First-principles data

ordered HfNiSi₀.₅Ge₁.₅ (Pm, No. 6) by PET-OMat-S (machine-learned potential) -> average volume per atom 15.7 Å3/atom